DFT results

We ran r2SCAN with spin–orbit coupling on WCr₃B₂ (space group #42) and found that its MCA constant is 0.49 MJ/m³ and its magnetocrystalline anisotropy (MCA) is 0.093 meV per magnetic atom.

We ran r2SCAN with spin–orbit coupling on NaMnScF6 (space group P42nm) and found that its MCA constant is -0.0086 MJ/m³ and its magnetocrystalline anisotropy (MCA) is -0.0065 meV per magnetic atom.